Crystal  Space group  Theory  Remark  Result
AgRuF8  C2  DFT-PBE  -  maximum atomic magnetic moment μ_max 1.44 Bohr magnetons; volume magnetization μ0M 0.00 T; energetic preference for ferromagnetism over the lowest-lying alternative ordering -2 meV per magnetic atom
Na2Eu2ZnO5  P3m1  DFT-r2SCAN  the magnetic order is undecided  maximum atomic magnetic moment μ_max 5.97 Bohr magnetons; volume magnetization μ0M 1.00 T; energetic preference for ferromagnetism over the lowest-lying alternative ordering 0.0 meV per magnetic atom
Li7Fe2O9  P1  r2SCAN+U  -  maximum atomic magnetic moment μ_max 2.63 Bohr magnetons; energetic preference for ferromagnetism over the lowest-lying alternative ordering -14 meV per magnetic atom
LaMnCoGe2  P4/nmm  DFT-r2SCAN  -  maximum atomic magnetic moment μ_max 3.77 Bohr magnetons; volume magnetization μ0M 0.00 T; magnitude of the spin polarisation P at the Fermi energy 0.0 %; energetic preference for ferromagnetism over the lowest-lying alternative ordering -86 meV per magnetic atom
Li3Ni2CoO6  C2/m  r2SCAN+U  -  maximum atomic magnetic moment μ_max 0.97 Bohr magnetons; volume magnetization μ0M 0.23 T; energetic preference for ferromagnetism over the lowest-lying alternative ordering 1 meV per magnetic atom
NpAu2Ge2  I4/mmm  DFT-r2SCAN  -  maximum atomic magnetic moment μ_max 3.95 Bohr magnetons; volume magnetization μ0M 0.00 T; magnitude of the spin polarisation P at the Fermi energy 0.0 %; energetic preference for ferromagnetism over the lowest-lying alternative ordering -15 meV per magnetic atom
Mg3VO4  P2/c  DFT-r2SCAN  -  maximum atomic magnetic moment μ_max 2.14 Bohr magnetons; volume magnetization μ0M 0.00 T; energetic preference for ferromagnetism over the lowest-lying alternative ordering -190 meV per magnetic atom
Gd2ZnS4  P21  DFT-PBE  -  maximum atomic magnetic moment μ_max 6.89 Bohr magnetons; volume magnetization μ0M 0.00 T; energetic preference for ferromagnetism over the lowest-lying alternative ordering -2.9 meV per magnetic atom